HSE06 on r2SCAN geometries run on low-density amorphous structure of InGaZnO4 at 5.53 grams per cubic centimetre, Ga atom (bonded to 5 O; to 4 O without the defect; 2.51 Å from the defect) at interstitial H (charge -1; as a hydroxyl; nearest metals Zn at 2.4 Å, Zn at 2.4 Å, Ga at 2.5 Å, In at 2.9 Å and Ga at 2.9 Å) (remark: such values missed their lab check; a learned potential made the glass; metals trap two of the electrons, and in HSE06 such forms are almost never as stable as charge +1; includes a lasting rearrangement of the glass) finished: quadrupole coupling C_Q of ⁷¹Ga = 21.5 MHz